First-principles data

Compound & Space group & Theory & Vibrational free energy (50 K) [meV/atom] & Vibrational free energy (100 K) [meV/atom] & Vibrational free energy (200 K) [meV/atom] & Vibrational free energy (298 K) [meV/atom] & Vibrational free energy (600 K) [meV/atom] & Vibrational free energy (1000 K) [meV/atom] \\
\hline
CGaTi$_{2}$ MAX phase & - & r2SCAN & 61 & 59 & 49 & 31 & -62 & -240 \\
monoclinic AlSbSe$_{4}$ & C2/m, No. 12 & r2SCAN+rVV10 & 28 & 24 & 3 & -29 & -171 & -418 \\
monoclinic disodium hexatitanate & C2/m, No. 12 & r2SCAN & 68 & 67 & 58 & 42 & -44 & -212 \\
trigonal lithium hexathiohypodiphosphate & P$\bar{3}$m1, No. 164 & r2SCAN & 50 & 48 & 37 & 16 & -86 & -279 \\
spinel Cr$_{2}$CuTe$_{4}$ & - & r2SCAN+rVV10 & 26 & 21 & -1 & -35 & -181 & -435 \\
orthorhombic copper metagermanate & - & r2SCAN+rVV10 & 72 & 71 & 61 & 45 & -40 & -207 \\
tetragonal magnesium indium telluride & I$\bar{4}$, No. 82 & r2SCAN+rVV10 & 21 & 13 & -15 & -55 & -222 & -503 \\
tetragonal AsGd$_{2}$O$_{8}$V & I$\bar{4}$m2, No. 119 & r2SCAN & 71 & 69 & 59 & 41 & -47 & -219 \\
Ba3Sc2O5Se & P4/mmm & r2SCAN & 46 & 43 & 28 & 3 & -112 & -322 \\
orthorhombic GaScSr2Se5 & No. 36 & r2SCAN+rVV10 & 26 & 21 & -2 & -36 & -183 & -438 \\
tetragonal Co$_{4}$GaMn$_{3}$ & I4/mmm, No. 139 & r2SCAN & 42 & 40 & 29 & 7 & -100 & -301 \\
DyRu2Ge2 & I4/mmm & r2SCAN & 32 & 28 & 9 & -21 & -155 & -391 \\
cubic antiperovskite BiNSr$_{3}$ & - & r2SCAN+rVV10 & 26 & 20 & -6 & -42 & -197 & -461 \\
monoclinic Fe$_{6}$Ga$_{5}$ & C2/m, No. 12 & r2SCAN & 33 & 30 & 13 & -15 & -143 & -372 \\
rutile nickel difluoride & P4$_{2}$/mnm, No. 136 & r2SCAN+U & 54 & 53 & 43 & 25 & -69 & -251 \\
delta′-dititanium nitride & - & r2SCAN & 67 & 66 & 59 & 44 & -37 & -200 \\